ZnInGaO4 (space group R3m), Ba incorporated on the In sublattice, ordered approximant, -1 charged defect, excl. free-carrier scattering, directional avg. by HSE06 (partly with r²SCAN force constants) + T-matrix and Boltzmann transport (remark: the same calculation in r2SCAN missed its lab check on dopants that give free carriers; the defect's scattering is probably a little low; the real, disordered material conducts heat much less well) -> lattice thermal conductivity at 300 K (1e17 defects/cm³) 24.6 W/(m K), lattice thermal conductivity at 300 K (1e18 defects/cm³) 24.4 W/(m K), lattice thermal conductivity at 300 K (1e19 defects/cm³) 23.3 W/(m K), lattice thermal conductivity at 300 K (1e20 defects/cm³) 19.8 W/(m K), lattice thermal conductivity at 300 K (1e21 defects/cm³) 11.7 W/(m K)